Computed values

crystal & symmetry & case & theory & remark & result \\
\hline
Hf$_2$Ti$_2$C$_3$ & C2/m, No. 12 & - & r2SCAN meta-GGA & - & formation enthalpy -0.96 eV per atom \\
ferroelectric orthorhombic hafnium oxide & - & Si–Al complex (Si$_{Hf}$–Al$_{Hf}$) & PBE0 & the host may rearrange around Al_Hf–Si_Hf(+1) & (+/0) donor level above the valence band 1.24 eV \\
CsAgF$_3$(100) surface & I4/mcm, No. 140 & top layer F, then CsAgF, from the bulk band edges & HSE06 hybrid DFT & - & electron affinity 5.75 eV \\
In4Se3S2 & C2/m & (100) surface, ending in half a plane of Se over In & r²SCAN+rVV10 & - & scalar surface stress ½ Tr f (positive if tensile) 0.7 N/m \\